Calculated properties

## interstitial H diffusion along the (011) twin boundary in C54-type TiSi2, with a the shortest axis and c the longest
RPBE results
remark: not checked against measurements
[100] migration barrier: 0.86 eV
[01-1] migration barrier: 0.77 eV
migration barrier along the easiest direction, referenced to bulk: 0.38 eV
migration barrier in the easiest direction minus the bulk's, plus the segregation energy: -0.05 eV

## WSi2 [I4/mmm], Si vacancy
DFT (PBEsol) results
remark: the same calculation in r2SCAN missed its lab check on diffusion in compounds
in-plane migration energy Em (⊥ c): 0.67 eV
c-axis migration barrier: 1.20 eV

## TaN [P-62m], vacancy-assisted Mn migration, on Ta's site, paired with a vacancy of Ta
r2SCAN meta-GGA results
remark: not checked against measurements; activation energies built on it missed their lab check
migration barrier within the (001) plane: 3.93 eV
upper limit on the migration energy for diffusion in all three dimensions: 4.97 eV
highest saddle-point energy for solute jumps, relative to the most stable solute–vacancy pair: 1.10 eV

## RhSi [Pnma], vacancy-assisted Y migration, on Rh's site, paired with a vacancy of Rh, axes b < a < c
PBEsol on r2SCAN geometries results
remark: not checked against measurements; an upper bound; activation energies built on it missed their lab check
migration barrier Em (∥ [010]): 2.56 eV
upper limit on the migration energy for diffusion in all three dimensions: 3.00 eV

## TaB2 [P6/mmm], vacancy-assisted W migration, on Ta's site, paired with a vacancy of Ta
RPBE on r2SCAN geometries results
remark: not checked against measurements; activation energies built on it missed their lab check
migration barrier within the (001) plane: 5.45 eV
upper limit on the migration energy for diffusion in all three dimensions: 7.72 eV
highest saddle-point energy for solute jumps, relative to the most stable solute–vacancy pair: 4.97 eV

## diffusion of the interstitial O in bulk tetragonal MoSi2
rev-vdW-DF2 results
remark: the same calculation in r2SCAN missed its lab check
migration barrier Em: 0.85 eV

## Hf [P63/mmc], Ta migration by the vacancy mechanism, on Hf's site, paired with a vacancy of Hf
RPBE on r2SCAN geometries results
remark: not checked against measurements
migration barrier within the (001) plane: 1.01 eV
upper limit on the migration energy for diffusion in all three dimensions: 1.11 eV
highest saddle-point energy for solute jumps, relative to the most stable solute–vacancy pair: 1.01 eV
vacancy–solute binding energy, positive for attraction: 0.07 eV

## diffusion of the interstitial H in bulk Al3Sc
r2SCAN+rVV10 results
remark: the same calculation in r2SCAN missed its lab check
migration barrier Em: 0.16 eV

## TiC [Fm-3m], Be diffusing interstitially
PBEsol on r2SCAN geometries results
remark: not checked against measurements
Em (3D): 2.09 eV
transition-state solution energy of Be, highest saddle, vs. elemental bulk Be: 4.45 eV

## Ti2AlN [P63/mmc], vacancy-assisted Sn migration, on Al's site, paired with a vacancy of Al
RPBE on r2SCAN geometries results
remark: not checked against measurements; activation energies built on it missed their lab check
migration barrier within the (001) plane: 0.69 eV
highest saddle-point energy for solute jumps, relative to the most stable solute–vacancy pair: 0.56 eV

## diffusion of the pair of substitutional Mg and a vacancy on Cu sites along the (211) twin boundary in θ-CuAl2
RPBE results
remark: not checked against measurements; the defect's lowest form includes an antisite, and might come apart; a path might leave an antisite behind; a lower path may exist
[01-1] migration barrier: 1.59 eV
in-plane diffusion barrier ⊥ [01-1]: 1.59 eV
migration barrier along the easiest direction, referenced to bulk: 0.65 eV
migration barrier in the easiest direction minus the bulk's, plus the segregation energy: -0.17 eV

## diffusion of the pair of substitutional Ge and a vacancy on Ru sites in bulk CsCl-type RuAl
r2SCAN meta-GGA results
remark: not checked against measurements
migration barrier Em: 2.47 eV

## Mo2C [Pbcn], vacancy-assisted Cr migration, on Mo's site, paired with a vacancy of Mo, axes a < c < b
optB86b-vdW on r2SCAN geometries results
remark: not checked against measurements; activation energies built on it missed their lab check
migration barrier Em (∥ [100]): 2.64 eV
in-plane (010) migration barrier, upper bound: 2.68 eV
upper limit on the migration energy for diffusion in all three dimensions: 2.69 eV
highest saddle-point energy for solute jumps, relative to the most stable solute–vacancy pair: 2.39 eV

## HfC [Fm-3m], Al diffusing interstitially
PBEsol on r2SCAN geometries results
remark: not checked against measurements
Em (3D): 2.12 eV
transition-state solution energy of Al, highest saddle, vs. elemental bulk Al: 8.57 eV

## diffusion of the interstitial C along the Σ9 (221)[1-10] symmetric tilt grain boundary in CsCl-type NiAl
r2SCAN meta-GGA results
remark: not checked against measurements
[1-10] migration barrier: 0.66 eV
[11-4] migration barrier: 0.99 eV
migration barrier along the easiest direction, referenced to bulk: 0.23 eV
migration barrier in the easiest direction minus the bulk's, plus the segregation energy: -0.91 eV

## MoP [P-6m2], vacancy-assisted Ag migration, on Mo's site, paired with a vacancy of Mo
optB86b-vdW on r2SCAN geometries results
remark: not checked against measurements; a structure wasn't relaxed in its final electronic state; activation energies built on it missed their lab check
migration barrier within the (001) plane: 3.92 eV
upper limit on the migration energy for diffusion in all three dimensions: 5.47 eV
highest saddle-point energy for solute jumps, relative to the most stable solute–vacancy pair: 0.60 eV